DFT results

PbYb2S4(001) surface (space group Pnma, No. 62), Pb-terminated, with S, S and 2 Yb beneath | r2SCAN+rVV10 | outward displacement of the outermost Pb atoms relative to the slab centre: -0.43 Å
Cd2SnSiP4 (space group I-4) | r2SCAN | E_hull: 4 meV atom⁻¹ | E_coh per atom: 3.18 eV/atom | crystallographic density Dx: 4.41 g cm⁻³ | heat of formation with spin-orbit effects included: -0.230 eV/atom